| compound | symmetry | case | measured | method | result |
|---|---|---|---|---|---|
| trigonal Ta2Nb2CN | P3m1, trigonal | -1% equibiaxial strain in (11-20) | - | AM05 | near-Fermi-level density of states (DOS, window half-width ≈ 0.2 eV) 0.367 states/eV per atom; energy relative to the unstrained structure 4.602 meV/atom; ⟨σ_∥⟩ (tension positive) -5.429 GPa |
| TaVWRu | P4mm | -4.5% uniaxial strain along [110], other dimensions held | - | r2SCAN+D3(BJ) | near-Fermi-level density of states (DOS, window half-width ≈ 0.2 eV) 0.414 states/eV per atom; mean Fermi speed 3.953 10⁵ m/s; energy relative to the unstrained structure 42.91 meV/atom; uniaxial stress (tension positive) -21.13 GPa |
| Cu3Au-type MnNi3 | - | uniaxial strain ε = -2% along [001] | unstrained MnNi3 (Pm-3m): ordered moment 3.18 μB (powder, for Mn, ordered, W = 0.905, neutron diffraction) | PBEsol | near-Fermi-level density of states (DOS, window half-width ≈ 0.2 eV) 1.144 states/eV per atom; mean Fermi speed 2.367 10⁵ m/s; spin polarisation near the Fermi level 14.39 %; maximum spin magnetic moment on a single atom 3.034 Bohr magnetons; energy relative to the unstrained structure 2.353 meV/atom; uniaxial stress (tension positive) -3.409 GPa |
| tetragonal BaCaSr4In2O2 | I4/mmm, tetragonal | +2.25% [001]/[100] shear strain | - | PBEsol | near-Fermi-level density of states (DOS, window half-width ≈ 0.2 eV) 0.804 states/eV per atom; energy relative to the unstrained structure 1.473 meV/atom; shear stress σ_s 0.769 GPa |
| tetragonal niobium rhodium germanide (NbRh3Ge2) | P4/mmm, tetragonal | - | - | r²SCAN | near-Fermi-level density of states (DOS, window half-width ≈ 0.2 eV) 0.805 states/eV per atom |
| tetragonal Pb4CGe3 | P-4m2, tetragonal | -3% equibiaxial strain in (001) | - | LAK | near-Fermi-level density of states (DOS, window half-width ≈ 0.2 eV) 0.203 states/eV per atom |
| rhombohedral ZrP (zirconium monophosphide) | R3m, rhombohedral | - | - | PBEsol | near-Fermi-level density of states (DOS, window half-width ≈ 0.2 eV) 0.234 states/eV per atom; mean Fermi speed 3.608 10⁵ m/s; Drude ħω_p (rms average over x, y and z) 2.084 eV; free-carrier plasma energy in the ab plane 2.310 eV; unscreened plasma frequency along c 1.536 eV; directionally averaged resistivity–mean free path product 42.80 10⁻¹⁶ Ω m² |
| monoclinic Nb3RuCN3 | Pm, monoclinic | with the lattice vectors of Mo3RuCN3 | - | PBEsol | near-Fermi-level density of states (DOS, window half-width ≈ 0.2 eV) 0.357 states/eV per atom |
| tetragonal titanium nickel silicide (Ti2NiSi) | P4/mmm, tetragonal | with the lattice vectors of V2NiSi | - | rev-vdW-DF2 | near-Fermi-level density of states (DOS, window half-width ≈ 0.2 eV) 0.826 states/eV per atom; mean Fermi speed 3.845 10⁵ m/s; maximum spin magnetic moment on a single atom 0.000 Bohr magnetons |
| trigonal Hf3C2O | P-3m1, trigonal | - | - | HSE06 | near-Fermi-level density of states (DOS, window half-width ≈ 0.2 eV) 0.236 states/eV per atom |
| orthorhombic Cu-Pt compound Cu2Pt | Cmcm, orthorhombic | - | - | PBEsol | near-Fermi-level density of states (DOS, window half-width ≈ 0.2 eV) 0.313 states/eV per atom; Drude ħω_p (rms average over x, y and z) 5.481 eV; directionally averaged resistivity–mean free path product 11.63 10⁻¹⁶ Ω m² |
| orthorhombic Ta-Au-Ga compound Ta2AuGa | Cmm2, orthorhombic | - | - | optB88-vdW | near-Fermi-level density of states (DOS, window half-width ≈ 0.2 eV) 0.540 states/eV per atom; mean Fermi speed 4.283 10⁵ m/s |
| tetragonal VO (vanadium monoxide) | P4/nmm, tetragonal | - | - | r²SCAN | near-Fermi-level density of states (DOS, window half-width ≈ 0.2 eV) 0.629 states/eV per atom; mean Fermi speed 4.060 10⁵ m/s |
| tetragonal W-Al compound WAl | P4/mmm, tetragonal | - | - | r²SCAN | near-Fermi-level density of states (DOS, window half-width ≈ 0.2 eV) 0.507 states/eV per atom; mean Fermi speed 8.137 10⁵ m/s |
| tetragonal lanthanum manganese zinc nitride (La6MnZnN2) | I4/mmm, tetragonal | -1.2% equibiaxial strain in (110) | - | HSE06 | near-Fermi-level density of states (DOS, window half-width ≈ 0.2 eV) 0.553 states/eV per atom; spin polarisation near the Fermi level -34.36 %; maximum spin magnetic moment on a single atom 4.799 Bohr magnetons |
| cubic Ir-Pt compound IrPt7 | Fm-3m, cubic | - | - | HSE06 | near-Fermi-level density of states (DOS, window half-width ≈ 0.2 eV) 1.200 states/eV per atom |